Simulation summary

the reaction 2 NH2* → NH3* + NH* on Mo/N-terminated β-Mo2N(001) by harmonic transition-state theory on rev-vdW-DF2 (remark: this method missed its lab check on barriers; the program warned about an electronic state; the barrier may be too low, as DFT didn't follow the whole path) -> log10 of the site-normalized backward rate constant in s⁻¹ at unit coverages, 300 °C 6.3
Cl loss from SiH2Cl2* to form SiH2Cl* and Cl* on the Si-terminated (111) facet of C54-type TiSi2 already bearing 17.6 Ti adatoms per nm², 1.36 nm² cell by harmonic transition-state theory on r2SCAN+rVV10//rev-vdW-DF2 (remark: the same calculation in rev-vdW-DF2 missed its lab check on clean surfaces' barriers; the program warned about an electronic state; an adsorbed state may be short-lived; no saddle, as the path falls straight to the products; may be too fast, as any rise to the separated fragments isn't counted; a reactant or product has no intact minimum; further bonds break past the saddle) -> log10 of the site-normalized backward rate constant in s⁻¹ at unit coverages, 300 °C -23.8
the reaction cyclo[CH(SiI3)CHCHCHCH]* → cyclo[CH(SiI2)CHCHCHCH]* + I* on Si-terminated tetragonal MoSi2(112) by harmonic transition-state theory on r2SCAN+rVV10//rev-vdW-DF2 (remark: the same calculation in rev-vdW-DF2 missed its lab check on barriers; the surface itself rearranges; the barrier may be too low, as DFT didn't follow the whole path) -> log10 of the site-normalized backward rate constant in s⁻¹ at unit coverages, 300 °C -4.4
CNH2* dissociation into NH2* and C* on the Al-terminated Al3Ta(110) surface by harmonic transition-state theory on rev-vdW-DF2 (remark: this method missed its lab check on barriers; a lower minimum than the products' lies just after the saddle) -> log10 of the site-normalized backward rate constant in s⁻¹ at unit coverages, 300 °C 0.7
surface dissociation step H2O2(ad) → 2 OH(ad) on tungsten(110) by harmonic transition-state theory on optB88-vdW//rev-vdW-DF2 (remark: the same calculation in rev-vdW-DF2 missed its lab check on barriers; no saddle, as the path falls straight to the products; a reactant or product has no intact minimum) -> log10 of the site-normalized backward rate constant in s⁻¹ at unit coverages, 300 °C -17.8
*PF3 → *PF2 + *F on RuAl(100) (Al-terminated) by harmonic transition-state theory on optB88-vdW//rev-vdW-DF2 (remark: the same calculation in rev-vdW-DF2 missed its lab check on barriers; the saddle has no imaginary mode on a rigid slab) -> log10 of the site-normalized backward rate constant in s⁻¹ at unit coverages, 300 °C 8.5, log10 of the reactive sticking probability at 300 °C 0.0
reaction Ru(PhEt)(chd)* → Ru(cyclo[CH2CHCHCHCHCH])(PhEt)* + H* on Ru(0001), PhEt: ethylbenzene, chd: 1,3-cyclohexadiene by harmonic transition-state theory on RPBE//rev-vdW-DF2 -> log10 of the site-normalized backward rate constant in s⁻¹ at unit coverages, 300 °C 0.7, log10 of the reactive sticking probability at 300 °C -11.8
decomposition of surface-bound SiHOH to surface-bound OH and SiH on silicon-terminated tetragonal WSi2(112) by harmonic transition-state theory on rev-vdW-DF2 (remark: this method missed its lab check on barriers; a lower minimum than the products' lies just after the saddle) -> log10 of the site-normalized backward rate constant in s⁻¹ at unit coverages, 300 °C 6.6
AlH(CH3)2* + CuCl* → AlH(CH3)2Cl* + Cu* on θ-CuAl2(001) (Al termination) by harmonic transition-state theory on r2SCAN+rVV10//rev-vdW-DF2 (remark: the same calculation in rev-vdW-DF2 missed its lab check on barriers; an adsorbate has partly split; the surface itself rearranges; no saddle, as the path falls straight to the products) -> log10 of the site-normalized backward rate constant in s⁻¹ at unit coverages, 300 °C 9.3
reaction Rh(C2H4)2(acac)* → Rh(CH3C(O)CHC(CH2)O)(C2H4)2* + H* on Rh(111) precovered with 23.5 B per nm², 1.57 nm² cell, acac: acetylacetonate by harmonic transition-state theory on r2SCAN+rVV10//rev-vdW-DF2 (remark: the same calculation in rev-vdW-DF2 missed its lab check on clean surfaces' barriers; the surface itself rearranges; the layer rearranges into a lower form than its reference; the layer has a lower arrangement that the search missed; the search may have missed a lower arrangement of the layer; the slab's lower magnetic state isn't used) -> log10 of the site-normalized backward rate constant in s⁻¹ at unit coverages, 300 °C -15.1
the reaction SiI3N(C(CH3)(NCH(CH3)2))(CH(CH3)2)* → iPr-amd* + SiI3* on Co/Si-terminated CoSi(100), iPr-amd: N,N'-diisopropylacetamidinate by harmonic transition-state theory on rev-vdW-DF2 (remark: this method missed its lab check on barriers; only an estimate, as no saddle converged) -> log10 of the site-normalized backward rate constant in s⁻¹ at unit coverages, 300 °C -16.0, log10 of the reactive sticking probability at 300 °C -0.1
the reaction CH3OH* + O* → CH3O* + OH* on Mo(111) by harmonic transition-state theory on optB88-vdW//rev-vdW-DF2 (remark: the same calculation in rev-vdW-DF2 missed its lab check on barriers) -> log10 of the site-normalized backward rate constant in s⁻¹ at unit coverages, 300 °C 8.2